## YAu2GaAl (P4/nmm)
DFT (PBEsol) results
V/N: 19.3 Å³ per atom

## monoclinic NbAlO$_{4}$, +1.6% [010] uniaxial strain
r2SCAN meta-GGA results
V/N: 11.8 Å³ per atom

## VLi$_{3}$Se$_{4}$ (Imm2, No. 44)
DFT (PBEsol) results
V/N: 24.5 Å³ per atom

## Pb$_{3}$MgS$_{2}$SeTe (I4mm, No. 107), +1.6% [110] uniaxial strain
TPSS results
V/N: 28.4 Å³ per atom